{"compound": "8H-ZnS", "space_group": "P63mc", "system": "at 6 GPa", "observed": "ZnS (cubic, F-43m) at ambient pressure: thermal conductivity 26.6 W/(m K) (single crystal, 298 K); ZnS (phase not stated) at ambient pressure: thermal conductivity 27 W/(m K) (grade ZnS(m)); ZnS (wurtzite, P63mc) at ambient pressure: thermal conductivity 27 W/(m K) (in the basal plane)", "method": "PET-OMAD-S (machine-learned potential)", "directionally averaged lattice thermal conductivity κL at 300 K [W/(m K)]": 28.54, "phonon thermal conductivity perpendicular to the c-axis at 300 K [W/(m K)]": 29.94, "c-axis κ_lat at 300 K [W/(m K)]": 25.73, "average κL at 300 K (isotopically pure) [W/(m K)]": 32.35}
{"compound": "CdSrO₂", "space_group": "No. 62", "method": "MACE-MPA-0 (machine-learned potential)", "volume [Å^3/atom]": 15.7}